## breakdown of CH2CNC already adsorbed on ruthenium (0001) into CH2C* and CN*
harmonic transition-state theory on RPBE//rev-vdW-DF2 results
log10 of the forward rate constant in s⁻¹ (200 °C): 9.2
log10 of the forward rate constant in s⁻¹ (300 °C): 10.0
log10 of the forward rate constant in s⁻¹ (400 °C): 10.5
log10 of the backward rate constant in s⁻¹ (300 °C, per site at unit coverages): 1.6